Formula & Symmetry & Method & Mixing enthalpy with respect to I$\bar{4}$2m Li$_2$InAlSe$_4$ and I$\bar{4}$2m Li$_2$InAlS$_4$ [meV atom⁻¹] \\
\hline
Li2InAlSe2S2 & C2 & r²SCAN50 & 2.749 \\